DFT results

r2SCAN meta-GGA run on monoclinic Cs2NaBF6 in Pc, monoclinic finished: magnetic moment = 0.00 μ_B/atom
DFT (PBE) run on monoclinic Re3P in C2/m, monoclinic finished: enthalpy of formation = -0.11 eV per atom
r2SCAN+rVV10 run on triclinic C3PO2 in P1, triclinic finished: magnetic moment = 0.00 μ_B/atom
r2SCAN meta-GGA run on tetragonal AlLiCs2F6 in P4/mmm, tetragonal finished: enthalpy of formation = -3.38 eV per atom
DFT (PBE) run on hexagonal PtNi3 in P63/mmc, hexagonal finished: magnetic moment = 0.62 μ_B/atom; vs expt.: Ni0.75Pt0.25 (alloy): saturation moment per atom 0.44 μB
r2SCAN+U run on monoclinic MnMgO2 in C2/c, monoclinic finished: enthalpy of formation = -2.49 eV per atom
r2SCAN+rVV10 run on monoclinic YOHSe in P21/m, monoclinic, spin polarisation off finished: calculated lowest direct bandgap = 3.12 eV
r2SCAN meta-GGA run on cubic SnTi3C in Pm-3m, cubic finished: mean atomic volume = 15.1 Å3/atom
r2SCAN+rVV10 run on Cs3AgTe2 in R-3m finished: mean atomic volume = 48.6 Å3/atom
r2SCAN meta-GGA run on rhombohedral Co4FeMnTi2 in R3m, rhombohedral finished: enthalpy of formation = -0.25 eV per atom
HSEsol run on La4BrCl5 in Cm finished: magnetic moment = 0.00 μ_B/atom
r2SCAN meta-GGA run on G-phase Ni16Sc6Si7 finished: ρ_calc = 6.38 g/cc, energy relative to competing phases = -68 meV per atom, cohesion energy = 5.29 eV per atom, electronic DOS g(E_F) = 0.66 per eV per atom